Calculations on La₂Co₁₇ [R3̄m, rhombohedral] with PET-OMat-S (machine-learned potential) yield an elastic constant C44 of 55.39 GPa, a Poisson's ratio (Hill average) of 0.301, a longitudinal speed of sound in a polycrystal of 4.845 km/s, a transverse speed of sound in a polycrystal of 2.585 km/s and an elastic Debye temperature of 364.0 K.